Computed values

## adsorbate-free W (110) facet, surface W atom (bonded to 10 W, and to I of the adsorbate; level with the adsorbate-free surface's top heavy atom; one of 4 alike) beside reacted SiH2I2 (split into SiH2 (on W) and 2 × I (on W)), coverage 0.88 per nm²
r2SCAN on r2SCAN+rVV10 geometries results
remark: other products may be lower
Bader atomic charge q(W) in the electronic ground state: 0.06 e
Bader charge of W with the core hole (hole charge included): -0.52 e